{"formula": "tetragonal LiYO2", "xc": "PBEsol", "heat of formation [eV atom⁻¹]": -2.98}
{"formula": "Cr7 Ir1", "sg": "#139", "xc": "mBEEF", "remark": "doubtful", "heat of formation [eV atom⁻¹]": 0.00}
{"formula": "Ag1 Sr1 Zn1", "sg": "#129", "xc": "r²SCAN+rVV10", "heat of formation [eV atom⁻¹]": -0.20}
{"formula": "ErPtP", "sg": "F-43m", "xc": "SOGGA11", "heat of formation [eV atom⁻¹]": -1.02}
{"formula": "C1 N1 Ti1 W1", "sg": "#38", "xc": "HSE06", "heat of formation [eV atom⁻¹]": -0.70}
{"formula": "Ga1 In1 Zn1", "sg": "#129", "xc": "rev-vdW-DF2", "heat of formation [eV atom⁻¹]": 0.04}
{"formula": "PbGe4SiN8", "sg": "R3m", "xc": "r2SCAN", "remark": "doubtful: two programs disagree under PBEsol", "heat of formation [eV atom⁻¹]": 0.13}
{"formula": "Mg1 S2 Zn1", "sg": "#122", "xc": "PBEsol", "heat of formation [eV atom⁻¹]": -1.12}
{"formula": "Cl2 Pb3 S2", "sg": "#12", "xc": "LDA", "heat of formation [eV atom⁻¹]": -0.86}
{"formula": "N1 Sb1 Te1", "sg": "#14", "xc": "HSE06+D3(BJ)", "heat of formation [eV atom⁻¹]": 0.09}
{"formula": "S5 Te3 V4", "sg": "#156", "xc": "LDA", "remark": "doubtful: it includes the strain energy of another functional's geometry", "heat of formation [eV atom⁻¹]": -0.73}
{"formula": "Ga5N3P2", "sg": "R3m", "xc": "rMS-RPBEl", "remark": "doubtful: it includes the strain energy of another functional's geometry", "heat of formation [eV atom⁻¹]": -0.12}
{"formula": "Al1 Cu1 Pt2", "sg": "#123", "xc": "LDA", "heat of formation [eV atom⁻¹]": -0.71}
{"formula": "Cu1 Pt1 Sn1 Zr1", "sg": "#216", "xc": "r2SCAN", "heat of formation [eV atom⁻¹]": -0.57}
{"formula": "C3 Mo2 Ti2", "sg": "#139", "xc": "PET-OMat-S (machine-learned potential)", "heat of formation [eV atom⁻¹]": -0.45}
{"formula": "C3 V1 Zr2", "sg": "#164", "xc": "revTPSS", "heat of formation [eV atom⁻¹]": -0.80}
{"formula": "La1 N3 W1", "sg": "#26", "xc": "BEEF-vdW", "heat of formation [eV atom⁻¹]": -0.99}
{"formula": "Cs4 H5 K1", "sg": "#166", "xc": "LDA", "remark": "doubtful: it includes the strain energy of another functional's geometry", "heat of formation [eV atom⁻¹]": -0.28}
{"formula": "Li1 Na7 O4", "sg": "#44", "xc": "r2SCAN", "heat of formation [eV atom⁻¹]": -1.34}
{"formula": "B2 Fe1 O6 Sc1", "sg": "#148", "xc": "PBEsol", "remark": "not the ground state", "heat of formation [eV atom⁻¹]": -2.43}
{"formula": "TaCoAl5", "sg": "P4/mmm", "xc": "PBEsol", "heat of formation [eV atom⁻¹]": -0.30}
{"formula": "Br6 Na1 Rh1", "sg": "#148", "xc": "HSE06", "heat of formation [eV atom⁻¹]": -0.55}
{"formula": "Rh2 Zr1", "sg": "#227", "xc": "HSE06", "remark": "doubtful: it includes the strain energy of another functional's geometry", "heat of formation [eV atom⁻¹]": -0.73}
{"formula": "Br3 Cl3 Ga1 Lu1 Rb2", "sg": "#1", "xc": "PET-OMAD-S (machine-learned potential)", "heat of formation [eV atom⁻¹]": -1.68}